DFT results

| Crystal | Symmetry | Method | Atomic volume [Å³ per atom] |
|---|---|---|---|
| Sr2AuO2Br | R-3m, rhombohedral | PBEsol | 22.6 |